Simulation summary

HSE06 hybrid DFT run on amorphous In₄₀O₆₀ (at.%), chlorine-for-oxygen substitution, site mean, εF = ε_VBM, chemical potentials taken from the total energies of the Cl₂ and O₂ molecules (remark: this method failed its lab check; a learned potential made the glass) finished: formation energy (charge +1) = -0.41 eV
r2SCAN+rVV10 run on amorphous Ge₃₈As₂₉Se₃₃ (remark: a learned potential made the glass; this method failed its lab check; its conductivities tend to be low) finished: Allen-Feldman thermal conductivity (600 K) = 0.201 W/(m K)
HSE06 hybrid DFT run on amorphous Al₂₅Hf₁₂.₅O₆₂.₅ (at.%), arsenic-for-hafnium substitution (remark: this method failed its lab check; a learned potential made the glass) finished: standard deviation over sites of the transition level above valence band (+1/0) = 0.41 eV, standard deviation over sites of the transition level above valence band (0/-1) = 0.29 eV, standard deviation over sites of the transition level above valence band (+1/-1) = 0.29 eV
r2SCAN+rVV10 run on amorphous La₀.₆₂Hf₀.₃₈O₀.₉₃₅N₀.₅₀₃ (remark: a learned potential made the glass) finished: density = 7.25 g/cm³
r2SCAN meta-GGA run on amorphous Fe₅₄Co₁₈Ta₁₈B₁₀ (remark: a learned potential made the glass; this method failed its lab check) finished: vibrational thermal conductivity at 300 K = 0.58 W/(m K)
r2SCAN meta-GGA run on amorphous As₂₄Te₈Se₆₈ (remark: a learned potential made the glass) finished: static dielectric constant = 11.587
r2SCAN meta-GGA run on amorphous Ge41Sb7Se28S24 (remark: a learned potential made the glass) finished: static dielectric constant = 18.794
r2SCAN with HSE06's shift run on amorphous (TiO₂)₀.₃₇₂(WO₃)₀.₃₄₆(Nb₂O₅)₀.₁₅₄(La₂O₃)₀.₁₂₈ (remark: a learned potential made the glass) finished: calculated Tauc gap = 4.198 eV, refractive index at 633 nm = 2.103
r2SCAN+rVV10 run on amorphous (ZnO)₀.₇₀₁(Ga₂O₃)₀.₂₉₉ (remark: a learned potential made the glass) finished: harmonic heat capacity (100 K) = 0.226 J/(g K), harmonic heat capacity (150 K) = 0.323 J/(g K), harmonic heat capacity (200 K) = 0.397 J/(g K), harmonic heat capacity (250 K) = 0.453 J/(g K), harmonic heat capacity (300 K) = 0.493 J/(g K), harmonic heat capacity (400 K) = 0.545 J/(g K)
r2SCAN meta-GGA run on amorphous Mn₅₂Co₃₃B₁₅ (remark: a learned potential made the glass) finished: density = 6.939 g/cm³, mean coordination = 12.05, mean bond length = 2.554 Å, formation energy = 0.019 eV/atom
r2SCAN+rVV10 run on amorphous (ZnO)₀.₆₉₉(Al₂O₃)₀.₀₇₅(SiO₂)₀.₁₄(SnO₂)₀.₀₈₆ (remark: a learned potential made the glass) finished: mean Born charge (Al) = 2.72 e, mean Born charge (O) = -1.94 e, mean Born charge (Si) = 3.22 e, mean Born charge (Sn) = 3.81 e, mean Born charge (Zn) = 2.12 e
HSE06 hybrid DFT run on amorphous Hf₁₆.₆₇Si₁₆.₆₇O₆₆.₆₇ (at.%), vanadium-for-hafnium substitution, site-averaged (remark: this method failed its lab check; a learned potential made the glass) finished: effective correlation energy U (charge 0) = 1.34 eV, effective correlation energy U (charge -1) = 1.85 eV
r2SCAN+rVV10 run on amorphous In39Ga35Zn26 oxide (remark: a learned potential made the glass) finished: density = 6.09 g/cm³
r2SCAN+rVV10 run on amorphous Si₄₅N₅₅ (at.%, 2.443 g/cm3) (remark: a learned potential made the glass) finished: mean Born charge (N) = -2.43 e, mean Born charge (Si) = 2.98 e
r2SCAN+rVV10 run on an amorphous solid of 20.0% Ge, 8.0% Se, 72.0% Te by atoms (remark: a learned potential made the glass; this method failed its lab check; its conductivities tend to be low) finished: Allen-Feldman thermal conductivity at 300 K = 0.128 W/(m K), thermal diffusivity at 300 K = 0.111 mm²/s
r2SCAN+rVV10 run on amorphous (SnO₂)₀.₄₈₄(In₂O₃)₀.₁₃₇(ZnO)₀.₂₇₃(Al₂O₃)₀.₁₀₆ (remark: a learned potential made the glass; this method failed its lab check; its conductivities tend to be low) finished: Allen-Feldman thermal conductivity (100 K) = 0.419 W/(m K), Allen-Feldman thermal conductivity (150 K) = 0.558 W/(m K), Allen-Feldman thermal conductivity (200 K) = 0.657 W/(m K), Allen-Feldman thermal conductivity (250 K) = 0.726 W/(m K), Allen-Feldman thermal conductivity (400 K) = 0.836 W/(m K), Allen-Feldman thermal conductivity (500 K) = 0.869 W/(m K)